Formula & Symmetry & Theory & Modulus of rigidity (G) [GPa] & Elastic modulus [GPa] \\
\hline
Nb2Mn2Al & C2/m & r2SCAN & 100 & 238 \\